{"formula": "InAl3Ga2PAs5", "sg": "Cm", "xc": "DFT-r2SCAN", "average distance from Al to its 4 nearest neighbors [Å]": 2.452, "average distance from Ga to its 4 nearest neighbors [Å]": 2.456}
{"formula": "monoclinic Al₅GaP₄As₂", "sg": "Cm, no. 8", "xc": "DFT-HSE06", "average distance from Al to its 4 nearest neighbors [Å]": 2.398}